Computed values

Compound; Case; Theory; Remark; min E_seg vs. substitutional solute in bulk Ru (E_seg < 0: segregation favored) [eV]
Si at the (20-21)[1-210] symmetric tilt grain boundary in hcp Ru; one solute atom per 0.72 nm²; RPBE; the same calculation in r2SCAN missed its lab check; -0.64